Crystal  Case  Theory  Remark  Result
the reaction Ir(acac)2* → Ir(CH3C(O)CC(CH3)O)(acac)* + H* on Ir(211)  acac: acetylacetonate  RPBE//rev-vdW-DF2  this method puts whole depositions too far uphill  reaction energy (each species adsorbed separately) -0.69 eV
step in which adsorbed MoO2(CH3)I and adsorbed H react to give adsorbed MoO2I and adsorbed CH4 on Mo(110)  -  r²SCAN+rVV10//rev-vdW-DF2  this method puts whole depositions too far uphill; a bond is so stretched that an adsorbate may be little more than its pieces  reaction energy (each species adsorbed separately) 0.36 eV
reaction NH3* + Cl* → NH2* + HCl* on Si-terminated tetragonal MoSi2(112)  -  RPBE//rev-vdW-DF2  not checked against measurements  reaction energy (each species adsorbed separately) 1.15 eV
reaction H2O* + O* → 2 OH* on Ru/Si-terminated CsCl-type RuSi(110)  -  rev-vdW-DF2  not checked against measurements  reaction energy (each species adsorbed separately) -0.14 eV
amorphous SiO2 with 4.1 OH per nm²  reaction [CH3O3S]* + Ru(EtCp)2 → EtCp* + [CH3O3S]Ru(EtCp) (Ru(EtCp)2 = bis(ethylcyclopentadienyl)ruthenium) at a full inhibitor layer of methanesulfonic acid (bound by MeSO3H + OH* → CH3SO3* + H2O; 3.4 per nm²), 1.45 nm² cell  rev-vdW-DF2//r²SCAN+rVV10  not checked against measurements; one patch of a glass that a learned potential made; the slab has a lower form  reaction energy (from the separated reactants to the adsorbed products) 2.04 eV; reaction energy (from the separated reactants to the separated products) 2.68 eV
the reaction WBr* → W* + Br* on W(110)  -  rev-vdW-DF2  this method puts whole depositions too far uphill  reaction energy (each species adsorbed separately) -0.19 eV
a-Si3N4 slab terminated by NH2 (4.3 nm⁻²) and NH (4.3 nm⁻²)  reaction Mo(CO)6 → MoC6O6(NH2)* (in which the surface's Si-N bond parts, with what it took from the surface in brackets) at a full inhibitor layer of acetylacetone (enol) (bound by Hacac + NH2* → C5H7O2* + NH3; 3.4 per nm²), less one molecule per cell,, 1.16 nm² cell  rev-vdW-DF2//r²SCAN+rVV10  not checked against measurements; its edge-sharing tetrahedra may be unusually reactive; one patch of a glass that a learned potential made; the slab has a lower form  reaction energy (from the separated reactants to the adsorbed products) 0.34 eV
Ru(0001) (clean surface)  reaction [C2H3O2]* + Ru(cymene)(chd) → [C2H3O2]Ru(cymene)* + chd (Ru(cymene)(chd) = (1,3-cyclohexadiene)(p-cymene)ruthenium) at a full inhibitor layer of acetic acid (bound by AcOH → C2H3O2* + ½ H2; 7.6 per nm²), less one molecule per cell,, 1.57 nm² cell  optB88-vdW//r²SCAN+rVV10  not checked against measurements  reaction energy (from the separated reactants to the separated products) 2.31 eV
the reaction cyclo[CH(SiCl)CHCHCHCH]* → (Cp)* + SiCl* on Si-terminated TiSi(210) (axes b < c < a)  -  r²SCAN+rVV10//rev-vdW-DF2  not checked against measurements  reaction energy (each species adsorbed separately) -0.08 eV
Al(C2H5)Br2* → AlBr2* + C2H5* on Al-terminated Al3Ti(110)  -  RPBE//rev-vdW-DF2  this method puts whole depositions too far uphill  reaction energy (each species adsorbed separately) 0.14 eV
elementary step Al(C2H5)F* → AlF* + C2H5* on Al-terminated γ-phase TiAl(110)  -  r²SCAN+rVV10//rev-vdW-DF2  this method puts whole depositions too far uphill; the slab's lower magnetic state isn't used  reaction energy (each species adsorbed separately) 0.64 eV
the reaction CH3O* → HCHO* + H* on Sc/Si-terminated ScSi(010) (axes c < a < b)  -  RPBE//rev-vdW-DF2  not checked against measurements  reaction energy (each species adsorbed separately) 0.56 eV
OH-terminated amorphous Ta2O5 (4.7 OH nm⁻²)  reaction O-H* + MoO2Cl2 → O-MoO2Cl* + HCl at a full inhibitor layer of bis(dimethylamino)dimethylsilane (bound by SiMe2(NMe2)2 + H* → SiC4H12N* + C2H7N; 3.1 per nm²), 1.27 nm² cell  HSE06-D3(BJ)//r²SCAN+rVV10  not checked against measurements; one patch of a glass that a learned potential made; the separated products may be too high; the slab has a lower form  reaction energy (from the separated reactants to the separated products) 0.23 eV
reaction PH* → H* + P* on Mo/N-terminated β-Mo2N(001)  -  optB88-vdW//rev-vdW-DF2  not checked against measurements; the program warned about an electronic state  reaction energy (each species adsorbed separately) -0.49 eV
elementary step COH* → OH* + C* on RuAl(100) with Al termination  -  RPBE//rev-vdW-DF2  not checked against measurements  reaction energy (each species adsorbed separately) -1.60 eV
SiBr* + H* → HBr* + Si* on an Si-terminated tetragonal-phase WSi2(112) slab  -  RPBE//rev-vdW-DF2  not checked against measurements  reaction energy (each species adsorbed separately) 1.30 eV
loss of one H atom from adsorbed AlH(CH3)I to the surface, forming Al(CH3)I* and H*, on Al-terminated CuAl2(001) (θ phase)  -  rev-vdW-DF2  this method puts whole depositions too far uphill  reaction energy (each species adsorbed separately) 0.22 eV
CH3C(C)OH(a) → CH3C(C)O(a) + H(a) on the Rh(111) facet  -  r²SCAN+rVV10//rev-vdW-DF2  not checked against measurements; the slab's lower magnetic state isn't used  reaction energy (each species adsorbed separately) -0.05 eV
HCO* → CO* + H* on Ni/Si-terminated NiSi(111)  -  RPBE//rev-vdW-DF2  not checked against measurements  reaction energy (each species adsorbed separately) 0.24 eV
amorphous Si2N2O  reaction Si-O + H2O → Si-OH + H-O of one molecule with one Si-O bond, mean over 3 typical bonds  r²SCAN+rVV10  this method missed its lab check on reaction energies; a learned potential made the glass; at some sites the attacked bond doesn't fully break  reaction energy (from the free gas and the empty glass, negative if favourable) 1.33 eV
reaction SiN(CH3)2* + H* → HN(CH3)2* + Si* on Si-terminated C54-TiSi2(111)  -  r²SCAN+rVV10//rev-vdW-DF2  not checked against measurements; the surface itself rearranges  reaction energy (each species adsorbed separately) 0.01 eV
OH-terminated amorphous HfO2 (6.7 OH nm⁻²)  reaction O-H* + HfCpCl3 → O-HfCl3* + CpH (HfCpCl3 = trichloro(cyclopentadienyl)hafnium) at a full inhibitor layer of bis(dimethylamino)dimethylsilane (bound by SiMe2(NMe2)2 + H* → SiC4H12N* + C2H7N; 1.7 per nm²), less one molecule per cell,, 1.19 nm² cell  rev-vdW-DF2//r²SCAN+rVV10  not checked against measurements; one patch of a glass that a learned potential made; other bonds change too  reaction energy (from the separated reactants to the separated products) -0.53 eV
the reaction Al(CH2CHCH2)(N(CH3)2)2* → Al(CH2CHCH2)(N(CH3)2)* + N(CH3)2* on Al/Co-terminated CoAl(110)  -  r²SCAN+rVV10//rev-vdW-DF2  this method puts whole depositions too far uphill; the program warned about an electronic state; the slab's lower magnetic state isn't used  reaction energy (each species adsorbed separately) -0.08 eV
OH-terminated amorphous TiO2 (4.1 OH nm⁻²)  reaction O-H* + SiMe2(NMe2)2 → O-SiMe2(NMe2)* + HNMe2 (SiMe2(NMe2)2 = bis(dimethylamino)dimethylsilane), 1.46 nm² cell  HSE06-D3(BJ)//r²SCAN+rVV10  not checked against measurements; one patch of a glass that a learned potential made  reaction energy (from the separated reactants to the adsorbed products) -2.25 eV; reaction energy (from the separated reactants to the separated products) -1.53 eV; desorption energy of the gaseous product 0.72 eV
hydroxylated m-ZrO2(-111) (4.5 bridging OH nm⁻²)  reaction O-H* + O-Hf(NMe2)3* → (O)2Hf(NMe2)2* + HNMe2 (later ligand exchange; following O-H* + Hf(NMe2)4 → O-Hf(NMe2)3* + HNMe2; the grafted Hf is bonded to two O of the surface), 1.33 nm² cell  r²SCAN+rVV10  not checked against measurements; may be largely strain  reaction energy (to the separated products) 1.23 eV; reaction energy (to the adsorbed products, before desorption) 0.18 eV; desorption energy of the gaseous product 1.05 eV
CH3CCHC(a) → CH2CCHC(a) + H(a) on the Co(0001) facet  -  rev-vdW-DF2  not checked against measurements  reaction energy (each species adsorbed separately) -0.03 eV
hydrogenated amorphous silicon carbon nitride (SiCN:H) with 39 at.% H (model composition Si36N22C28H54)  reaction Si-N + H2 → Si-H + H-N of one molecule with one Si-N bond, at one 1.79 Å bond picked for a low transition state, with the attacked Si bonded to 1 N and 3 C, and the leaving N to 3 Si at angles of 106° and 115° to the bond  rev-vdW-DF2 on r²SCAN+rVV10 geometries  the same calculation in r2SCAN+rVV10 missed its lab check on reaction energies; the glass is a bond-switching model  reaction energy (from the free gas and the empty glass, negative if favourable) 0.30 eV
HN(CH3)2(a) → CH3NHCH2(a) + H(a) on the Ni(111) facet  -  rev-vdW-DF2  not checked against measurements  reaction energy (each species adsorbed separately) 0.01 eV
SiFI3* → SiFI2* + I* on Co/Si-terminated CoSi(100)  -  r²SCAN+rVV10//rev-vdW-DF2  not checked against measurements; the slab's lower magnetic state isn't used  reaction energy (each species adsorbed separately) -0.57 eV
cleavage of hydrogen from surface-bound SiHF, with SiF and H both staying adsorbed, on NbSi2(10-12) terminated by silicon  -  rev-vdW-DF2  not checked against measurements; the surface itself rearranges  reaction energy (each species adsorbed separately) -0.37 eV
pristine TiN(100)  reaction Ru(tmm)(CO)3 → Ru(tmm)(CO)2* + CO* (Ru(tmm)(CO)3 = tricarbonyl(trimethylenemethane)ruthenium) at a full inhibitor layer of 1-hexyne (bound by BuCCH → C6H9* + ½ H2; 5.6 per nm²), 1.78 nm² cell  r²SCAN+rVV10  not checked against measurements; the inhibitors move aside, over an unknown barrier  reaction energy (from the separated reactants to the adsorbed products) 1.17 eV
CH3C(O)CC(CH3)O* → CH3CCC(CH3)O* + O* on Al/Ni-terminated NiAl(110)  -  RPBE//rev-vdW-DF2  not checked against measurements  reaction energy (each species adsorbed separately) 0.07 eV